Calculated properties

Nb2Ni3Co (R-3m, rhombohedral) was studied in r2SCAN-L, where its volume equals 13 Å³/atom.
Within OFR2, Mg2Cd3S3Se2 (R3m) is found to have a hole mass (harmonic mean over directions) of 0.406 m_e.
SrIn2I4 (C2/m, monoclinic) (under biaxial strain of -0.8% in the (010) plane) was studied in r2SCAN+rVV10 (remark: without LO-TO splitting), where its highest zone-center phonon frequency equals 137 cm-1.
Pb3HgTe4 (Cmmm) was studied in PBEsol, where its formation energy equals -0.3 eV/atom.
Within PBEsol, CaAuGe (P63/mmc, hexagonal) (at the lattice parameters of CaPtGe) is found to have a resistivity times mean free path, ρλ (along c) of 8.300 10⁻¹⁶ Ω m².
Within mBEEF, Pb3As4 (P-43m) is found to have a density of states within about 0.2 eV of the Fermi level of 0.090 states/eV per atom.
Within HSE06, Al4N3P (Cm, monoclinic) is found to have a calculated smallest direct gap of 1.292 eV.
CsOsF6 (R-3m, rhombohedral) ([1-100], [11-20] shear strain component = +2.4%) was studied in r2SCAN, where its lowest optical phonon at the zone centre (negative if imaginary) equals -38.70 cm⁻¹.
Mo3WO12 (P1) (-1.5% biaxial strain in the (001) plane) was studied in r2SCAN, where its volume equals 13 Å³/atom.
Mo3W3Pt2 (R32) was studied in WC, where its volume equals 16 Å³/atom.
HgZn2S3 (P63mc) was studied in LDA, where its hole mass (harmonic mean over directions) equals 0.291 m_e.
Within PBEsol, ordered Ta0.5Nb0.5SiP (P4mm, tetragonal) is found to have a lowest optical phonon at the zone centre (negative if imaginary) of 105.0 cm⁻¹, a resistivity from phonons at 300 K (in the basal plane) of 43.88 μΩ cm, a resistivity from phonons at 300 K (along c) of 44.04 μΩ cm, an electron-phonon coupling constant λ of 0.271 and an electrons' mean free path at 300 K of 8.446 nm.
TiGe (Cmcm, orthorhombic) was studied in MS-B86bl, where its density of states within about 0.2 eV of the Fermi level equals 0.448 states/eV per atom.
Cd2AlNO2 (Cmc21) was studied in r2SCAN (remark: without LO-TO splitting), where its highest zone-center phonon frequency equals 793 cm-1.
Within r2SCAN, Rb2SeCl4IBr (I4mm, tetragonal) ([100], [001] shear strain component = +1.5%) is found to have a calculated smallest direct gap of 2.286 eV.
Within HISS+SOC, La4NAsSb2 (P2/m, monoclinic) is found to have a density of states within about 0.2 eV of the Fermi level of 0.084 states/eV per atom.